Crystal  Case  Method  Remark  As 3d XPS chemical shift relative to the defect-free host [eV]
GaAs  B–H defect pair (B_Ga–H_i), charge -1, atom: As with 1 B at 2.13 Å and 3 Ga at 2.45 to 2.48 Å, 2.1 Å from the defect  PBEsol ΔSCF on r2SCAN geometries  such values missed their lab check; one k-point can split like atoms by about 0.3 eV  -0.14